Calculated properties

With SevenNet-l3i5 (machine-learned potential), we obtain for MgAs2O6 in P-31m, #162 (-2.4% uniaxial strain along [11-20]) an energy relative to the unstrained cell of 4.893 meV/atom and a uniaxial stress, positive in tension of -6.262 GPa.
Calculations on gallium niobate (GaNbO4) in I-4, #82 (+1% uniaxial strain along [110]) with LDA yield an energy relative to the unstrained cell of 0.218 meV/atom and a uniaxial stress, positive in tension of 0.299 GPa.
Calculations on NiAs-type MgSe in P63/mmc (+3% biaxial strain in the (0001) plane) with PBEsol yield an energy relative to the unstrained cell of 14.38 meV/atom and a mean in-plane stress, positive in tension of 3.991 GPa.
With PET-OMat-S (machine-learned potential), we obtain for Mn2NiPt9 in P-3m1 (+0.8% biaxial strain in the (0001) plane) an energy relative to the unstrained cell of 1.894 meV/atom and a mean in-plane stress, positive in tension of 2.488 GPa.
With r2SCAN-L, we obtain for ordered Zn0.5Cd0.25Hg0.25S0.75Se0.25 in Amm2, #38 (+1.5% biaxial strain in the (100) plane) an energy relative to the unstrained cell of 3.168 meV/atom and a mean in-plane stress, positive in tension of 1.521 GPa.
With MACE-MPA-0 (machine-learned potential), we obtain for MgCdZnO3 in P3m1, #156 (-1.5% uniaxial strain along [1-100]) an energy relative to the unstrained cell of 0.891 meV/atom and a uniaxial stress, positive in tension of -1.348 GPa.
Calculations on CuAl2-type AgIn2 (-3% biaxial strain in the (110) plane) with TM (remark: doubtful) yield an energy relative to the unstrained cell of 6.940 meV/atom.
With r²SCAN, we obtain for KIF2 in P63/mmc (+3% biaxial strain in the (10-10) plane, other dimensions held) an energy relative to the unstrained cell of 5.551 meV/atom and a mean in-plane stress, positive in tension of 1.065 GPa.
Calculations on B3As2Sb in Imm2, #44 (-1.5% uniaxial strain along [010]) with LDA yield an energy relative to the unstrained cell of 3.004 meV/atom and a uniaxial stress, positive in tension of -4.368 GPa.
With WC, we obtain for ordered Mg0.5Hg0.5S in R-3m, #166 (-0.5% biaxial strain in the (0001) plane) an energy relative to the unstrained cell of 0.286 meV/atom and a mean in-plane stress, positive in tension of -0.394 GPa.
With PET-OMat-S (machine-learned potential), we obtain for AlB2P2As in I-4m2, #119 (+3% biaxial strain in the (100) plane) an energy relative to the unstrained cell of 22.99 meV/atom and a mean in-plane stress, positive in tension of 7.781 GPa.
With HSE06, we obtain for Rh2In2Sn in P-3m1, #164 (-3% biaxial strain in the (0001) plane) (remark: doubtful) an energy relative to the unstrained cell of 27.05 meV/atom.
With N12, we obtain for LaAuO2 in R-3m, #166 (+1.5% biaxial strain in the (0001) plane) an energy relative to the unstrained cell of 3.827 meV/atom and a mean in-plane stress, positive in tension of 2.378 GPa.
Calculations on ordered In0.5Ga0.5P0.25As0.75 in R3m, #160 (+3% biaxial strain in the (10-10) plane) with PET-OMAD-S (machine-learned potential) yield an energy relative to the unstrained cell of 15.30 meV/atom and a mean in-plane stress, positive in tension of 3.197 GPa.
With CHGNet 0.3.0 (machine-learned potential), we obtain for Ti3Co in Immm (+1.5% shear strain between [100] and [001]) an energy relative to the unstrained cell of 0.275 meV/atom and a shear stress of 0.423 GPa.
Calculations on LaPdCuZn in R3m, #160 (-3.6% biaxial strain in the (11-20) plane) with optB88-vdW (remark: doubtful) yield an energy relative to the unstrained cell of 20.49 meV/atom.
Calculations on ordered Ge0.5Si0.5O2 in Cmmm, #65 (-0.8% biaxial strain in the (010) plane) with rigid-ion Morse (force field) yield an energy relative to the unstrained cell of 2.530 meV/atom and a mean in-plane stress, positive in tension of -5.802 GPa.
Calculations on silicon dioxide (SiO2) in P21/c, #14 (-2.4% biaxial strain in the (001) plane, other dimensions held) with PBEsol yield an energy relative to the unstrained cell of 0.274 meV/atom and a mean in-plane stress, positive in tension of -0.896 GPa.
Calculations on Sn2O3 in C2/m (+2% biaxial strain in the (001) plane) with MACE-MPA-0+D3(BJ) (machine-learned potential) yield an energy relative to the unstrained cell of 3.471 meV/atom and a mean in-plane stress, positive in tension of 1.742 GPa.
With LDA, we obtain for 4H-SiC in P63mc (+2.4% uniaxial strain along [11-20], other dimensions held) an energy relative to the unstrained cell of 8.876 meV/atom and a uniaxial stress, positive in tension of 11.55 GPa.
Calculations on In2GaN3 in P-3m1, #164 (-1% biaxial strain in the (0001) plane) with GFN1-xTB (tight binding) yield an energy relative to the unstrained cell of 1.612 meV/atom and a mean in-plane stress, positive in tension of -2.076 GPa.
With r²SCAN, we obtain for AgSnGaF6 in P3, #143 (-3% biaxial strain in the (0001) plane) an energy relative to the unstrained cell of 8.785 meV/atom and a mean in-plane stress, positive in tension of -3.522 GPa.
Calculations on ordered MgS0.2Se0.8 in I4/mmm, #139 (+1.5% biaxial strain in the (001) plane) with r²SCAN yield an energy relative to the unstrained cell of 3.796 meV/atom and a mean in-plane stress, positive in tension of 1.959 GPa.
Calculations on GaPbIO6 in P312, #149 (+0.5% biaxial strain in the (0001) plane) with PBEsol yield an energy relative to the unstrained cell of 0.540 meV/atom and a mean in-plane stress, positive in tension of 1.243 GPa.